Computed values

Be₂Sr₈GeSi₅B₄O₂₈ in P4̄, tetragonal by DFT (r2SCAN) => static permittivity 9.9
Ga₂SrO₄ in P2₁/m, monoclinic by r2SCANh => static permittivity 12.0; vs experiment: Ga2SrO4 (P21/c): static permittivity 9.2 (ceramic, microwave frequency, sintered at 1275 C)
TaO₅As in Cmc2₁, orthorhombic by DFT (r2SCAN) => static permittivity 15.3
YCsO₂ in P6₃/mmc, hexagonal by r2SCAN0 => static permittivity 14.6
27R-SiC in R3m by DFT (r2SCAN) => static permittivity 10.0; vs experiment: SiC (6H, P63mc): static permittivity 9.3
Ti₂Cu₃LiO₆ in C2/m, monoclinic by r2SCAN+U => static permittivity 19.5
HBO2 in P1 by DFT (r2SCAN) => static permittivity 6.5; vs experiment: HBO2 (II, P21/c): static permittivity 4.21 (ceramic, microwave frequency, cold sintered, 94.5% dense)
MoZnN₂ in P6₃/mmc, hexagonal by r2SCANh => static permittivity 33.8
ordered In₀.₄Al₀.₆As in I4̄m2, tetragonal by r2SCANh => static permittivity 11.3
ordered Hg₀.₄Zn₀.₆S in Imm2, orthorhombic by r2SCANh => static permittivity 12.2
Zn₂SiO₄ in Pbca, orthorhombic by hybrid DFT (HSE06) => static permittivity 7.7; vs experiment: Zn2SiO4 (willemite, R-3): static permittivity 6.6 (ceramic, millimetre-wave frequency)
Ba3Si6O6(CN2)3N4 in P3 by PBE0 => static permittivity 7.4
InSb₂Se₄I in C2/m, monoclinic by DFT (r2SCAN) => static permittivity 58.1
WSc₆O₁₂ in R3̄, rhombohedral by DFT (r2SCAN) => static permittivity 29.9
Nb₃Al₅Ga₆MgO₂₄ in Cm, monoclinic by DFT (r2SCAN) => static permittivity 28.1
Fe₉O₁₀ in P1̄, triclinic by r2SCAN+U, with HSE06's ε∞ => static permittivity 17.4
In₂ZnGeN₄ in I4̄2m, tetragonal by DFT (r2SCAN) => static permittivity 12.4
AlYCaO₄ in I4mm, tetragonal by DFT (r2SCAN) => static permittivity 23.7; vs experiment: AlYCaO4 (phase not stated): static permittivity 20 (77 K, at 5 GHz)
Ti₂CdO₅ in Cmcm, orthorhombic by DFT (r2SCAN) => static permittivity 33.3
Ti₂GaLiO₆ in R3, rhombohedral by r2SCANh => static permittivity 28.3
AlCuAs₂ in P4̄2₁m, tetragonal by r2SCANh => static permittivity 14.0
Ta₂Ti₂Zn₂CaO₁₂ in R3̄, rhombohedral by hybrid DFT (HSE06) => static permittivity 21.5
CuAc₂SbTe₅ in Pnma, orthorhombic by DFT (r2SCAN) => static permittivity 32.4
TaLiSF₄ in P4/nmm, tetragonal by r2SCANh => static permittivity 4.9
La3N2F3 in C2/m by r2SCANh => static permittivity 15.1
HgSiO₃ in R3̄, rhombohedral by r2SCAN0 => static permittivity 5.0
HfRb₂O₃ in Cmce, orthorhombic by r2SCAN0 => static permittivity 11.2
Li7I8 in C2/m by r2SCAN+D4 => static permittivity 17.3
Al₃Ga₂Cu₅O₁₀ in R3̄m, rhombohedral by DFT (r2SCAN) => static permittivity 9.4
NiLiO₂ in Pmmn, orthorhombic by r2SCAN+U, with HSE06's ε∞ => static permittivity 14.4
ZrLiCsS₃ in Cmcm, orthorhombic by HSEsol => static permittivity 32.9
Na4Ca(CN2)3 in Im-3m by DFT (r2SCAN) => static permittivity 8.3